At the ωB97M-V//ωB97X-D3(BJ) level, gaseous GeCl2(NCO) (name: dichloro(isocyanato)germanium) (remark: not checked against measurements) shows an adiabatic ionization energy of 8.33 eV.

At the ωB97M-V//ωB97X-D3(BJ) level, gaseous NiCp2 (name: bis(cyclopentadienyl)nickel) (remark: may be wrong, to judge by measurements; a structure keeps a stray imaginary mode) shows an adiabatic ionization energy of 6.59 eV.